Calculated properties

We ran DFT-PBEsol on a half-Heusler MgCuSb(110) slab (space group F-43m, No. 216) (6.5 Å film) and found that its surface energy is 0.90 J/m².
We ran DFT-PBEsol on the neutral S vacancy (3-fold site) in orthorhombic RbPS₃ (space group Immm, No. 71) (40-atom cell, from the pure elements) and found that its defect formation energy is 0.86 eV.
We ran DFT-PBEsol on the (0001) surface of Hf6In2N (space group P-3m1) (20.4 Å film) and found that its density of states within about 0.2 eV of the Fermi level is 1.113 states/eV per atom.
We ran DFT-r2SCAN on the neutral N vacancy (next to 4 Ga) in rhombohedral Ga₄AlN₂As₃ (space group R3m, No. 160) (30-atom cell, from the pure elements) (remark: doubtful: a reported test of magnetic order or of stability may not show what is said of it) and found that its defect formation energy is 1.04 eV.
When an orthorhombic BaPd₂Ga(100) slab (space group Pmmn, No. 59) (8.7 Å film) is calculated with DFT-PBEsol, the surface energy is 0.95 J/m².
When Pb on the Si site (site 4 of 6) in monoclinic Sn₂Ge₂Si₃ (space group Cm, No. 8) (1 in 18) is calculated with PET-OMAD-S+D3(BJ) (machine-learned potential), the substitution energy is 0.62 eV.
We ran HSE12 on a cubic Hf₂Rh₆C(111) slab (space group Fm-3m, No. 225) (18.3 Å film) and found that its density of states within about 0.2 eV of the Fermi level is 0.522 states/eV per atom.
We ran rSCAN on tetragonal ZnAlGaSiAs₄ (space group I-4, No. 82) and found that its energy of formation is -0.41 eV per atom.